Calculated properties

LAK predicts that NbTaW6 [P4/mmm, #123] (remark: doubtful: the k-mesh, or the interpolation on it, may be too coarse) has a DOS near EF (about ±0.2 eV) of 0.351 states/eV per atom.